When monoclinic Al₅Nb (space group Cm, no. 8) is calculated with SevenNet-l3i5 (machine-learned potential), the lowest optical phonon at the zone centre (negative if imaginary) is 112.4 cm⁻¹.
We ran r2SCAN on Al3NO3 (space group R-3m) and found that its formation energy is -2.8 eV/atom.
We ran SG4 on monoclinic CuS₃SnY (space group P2₁/m, no. 11) and found that its volume is 20 Å³/atom.
We ran evGW0@r2SCAN on CsN3 (space group R-3m) and found that its calculated band gap is 6.7 eV.